{"compound": "Ir(111)-(2×2) with 0.25 ML of O in fcc sites", "system": "O atom (bonded to C, and to Ir of the surface) of intact adsorbed acetic acid, coverage 0.98 per nm²", "method": "r2SCAN on r2SCAN+rVV10 geometries", "remark": "at best metastable, as a reacted form is lower", "Bader effective charge of oxygen in the ground state [e]": -1.17, "final-state Bader charge of O, including the core-hole charge [e]": -0.72, "adsorbate Bader electron gain in the core-hole state (overstates charge transfer)": 0.49}
{"compound": "monoclinic HfO2", "system": "Mg-vacancy pair (MgHf–VO), charge 0, on the O site with 3 Hf at 2.04 to 2.14 Å", "method": "r2SCAN", "QTAIM charge of a single O atom 2.0 Å away from the defect centre [e]": -1.33, "QTAIM charge of a single O atom 2.1 Å away from the defect centre [e]": -1.34, "QTAIM charge of a single O atom 2.3 Å away from the defect centre [e]": -1.38, "QTAIM charge of a single O atom 2.4 Å away from the defect centre [e]": -1.36, "QTAIM charge of a single Hf atom 2.8 Å away from the defect centre [e]": 2.60, "Bader charge of one O atom 3.0 Å from the defect center (lower value of the 2 types at that distance) [e]": -1.39}
{"compound": "clean In2O3(111) (bixbyite, space group Ia-3)", "system": "surface O atom (bonded to 3 In; level with the surface's top heavy atom; one of 3 alike)", "method": "r2SCAN on r2SCAN+rVV10 geometries", "Bader effective charge of oxygen in the ground state [e]": -1.22, "final-state Bader charge of O, including the core-hole charge [e]": -0.78}
{"compound": "silanol-terminated SiO2 (α-cristobalite, (101) face) with 4.9 single ≡Si–OH sites per nm²", "system": "surface O atom (bonded to Si, and to Si of the adsorbate; 0.3 Å below the adsorbate-free surface's top heavy atom) beside the adsorbed product of the step O-SiMe3* + O3 → O-SiMe2(OOOMe)* (earlier: SiMe3(NMe2) binds at O-H and loses NMe2 as HNMe2), coverage 0.61 per nm²", "method": "r2SCAN on r2SCAN+rVV10 geometries", "remark": "the product may have lower forms", "Bader effective charge of oxygen in the ground state [e]": -1.63, "final-state Bader charge of O, including the core-hole charge [e]": -0.92}
{"compound": "hydroxylated α-Al2O3(0001) slab carrying 15.3 bridging OH groups per square nanometer of surface", "system": "surface O atom (bonded to 2 Al, and to Si of the adsorbate; accepting an H bond from O; 0.1 Å above the adsorbate-free surface's top heavy atom) beside the adsorbed product of the step O-H* + SiH2(NEt2)2 → O-SiH2(NEt2)* + HNEt2, coverage 0.73 per nm²", "method": "r2SCAN on r2SCAN+rVV10 geometries", "remark": "the product may have lower forms", "Bader effective charge of oxygen in the ground state [e]": -1.64, "final-state Bader charge of O, including the core-hole charge [e]": -0.95}
{"compound": "amorphous InGaZnO4 with 6.9 OH per nm²", "system": "surface O atom (bonded to Zn and Ga, and to Zr of the adsorbate; 0.6 Å below the adsorbate-free surface's top heavy atom) beside reacted Zr(NMe2)4 (turned into C8H25N4Zr (with H from the slab, on Ga and O)), coverage 0.86 per nm²", "method": "r2SCAN on r2SCAN+rVV10 geometries", "remark": "one small patch, and a learned potential made the glass; the surface is metastable, as it has a lower form; other products may be lower", "Bader effective charge of oxygen in the ground state [e]": -1.29, "final-state Bader charge of O, including the core-hole charge [e]": -0.80}
{"compound": "tetragonal SrTiO3", "system": "Sr monovacancy (VSr), charge -2", "method": "r2SCAN", "QTAIM charge of a single O atom 4.8 Å away from the defect centre [e]": -1.32}
{"compound": "pristine GaN(10-10)", "system": "O atom (in Cl2MoO2; bonded to Mo, and to Ga of the surface) of reacted MoO2Cl2 (split into ClMoO2 (on Ga and N) and Cl (on Ga)), coverage 1.01 per nm²", "method": "r2SCAN on r2SCAN+rVV10 geometries", "remark": "other products may be lower", "Bader effective charge of oxygen in the ground state [e]": -1.00}
{"compound": "Si(111)–CH3 (one Si–CH3 bond on each surface Si)", "system": "O atom (in CO2; bonded to C) of reacted CO2 (turned into C2H3O2 (with CH3 from the slab, on Si)), coverage 0.87 per nm²", "method": "r2SCAN on r2SCAN+rVV10 geometries", "remark": "other products may be lower", "Bader effective charge of oxygen in the ground state [e]": -1.21}
{"compound": "bare Mo(110)", "system": "O atom (bonded to H and C, and to Mo of the surface) of intact adsorbed MeOH, coverage 0.89 per nm²", "method": "r2SCAN on r2SCAN+rVV10 geometries", "remark": "at best metastable, as a reacted form is lower", "Bader effective charge of oxygen in the ground state [e]": -1.25, "final-state Bader charge of O, including the core-hole charge [e]": -0.95, "adsorbate Bader electron gain in the core-hole state (overstates charge transfer)": 0.51}
{"compound": "gaseous triethoxyphosphine (P(OEt)3)", "system": "O atom (bonded to C and P; one of 3 alike), isolated molecule", "method": "r2SCAN on r2SCAN+rVV10 geometries", "Bader effective charge of oxygen in the ground state [e]": -1.34, "final-state Bader charge of O, including the core-hole charge [e]": -0.78}
{"compound": "hydroxylated wurtzite ZnO(10-10), with 3.0 terminal OH, 3.0 bridging OH and 3.0 H2O per nm²", "system": "surface O atom (bonded to 2 H and Zn; donating 2 H bonds to O; level with the surface's top heavy atom; one of 4 alike)", "method": "r2SCAN on r2SCAN+rVV10 geometries", "Bader effective charge of oxygen in the ground state [e]": -1.35, "final-state Bader charge of O, including the core-hole charge [e]": -0.85}
{"compound": "cubic Sc2O3", "space_group": "Ia-3", "system": "F on O's site, charge -1", "method": "r2SCAN", "mean Bader charge on 4 O atoms at 3.1 Å from the defect centre [e]": -1.38, "mean Bader charge on 2 O atoms at 3.5 Å from the defect centre [e]": -1.38, "QTAIM charge of a single Sc atom 3.9 Å away from the defect centre [e]": 2.07, "QTAIM charge of a single O atom 4.3 Å away from the defect centre [e]": -1.37, "QTAIM charge of a single Sc atom 4.5 Å away from the defect centre [e]": 2.07, "QTAIM charge of a single Sc atom 5.2 Å away from the defect centre [e]": 1.90}
{"compound": "hydroxylated monoclinic ZrO2 (-111) facet with 4.5 μ-OH groups per nm²", "system": "surface O atom (bonded to 2 H and Zr; accepting an H bond from O, donating an H bond to O; 0.6 Å above the adsorbate-free surface's top heavy atom) beside reacted acetylacetone (enol) (split into C5H7O2 (on Zr) and H (on O)), coverage 0.75 per nm²", "method": "r2SCAN on r2SCAN+rVV10 geometries", "remark": "other products may be lower", "Bader effective charge of oxygen in the ground state [e]": -1.34, "final-state Bader charge of O, including the core-hole charge [e]": -0.89}
{"compound": "o-phase Hf0.5Zr0.5O2 MIM stack (TiN(111) electrodes, O excess of 5.6 atoms nm⁻²)", "system": "O atom (bonded to 2 Hf at 2.14 to 2.29 Å and 3 Ti at 2.17 to 2.47 Å; 1.5 Å outside the electrode's outer plane that the polarization points towards) in a stack", "method": "r2SCAN", "remark": "one small model of the interface; the oxide has a head-to-head domain wall", "Bader atomic charge QB(O) in the electronic ground state [e]": -1.44}
{"compound": "(0001) face of AlN with three quarters of its outermost aluminum atoms bound to NH2 and the remainder to NH3", "system": "O atom (bonded to Mo; accepting an H bond from N; one of 2 alike) of intact adsorbed MoO2Cl2, coverage 1.00 per nm²", "method": "r2SCAN on r2SCAN+rVV10 geometries", "remark": "the slab has an unscreened polarization field", "Bader effective charge of oxygen in the ground state [e]": -0.81}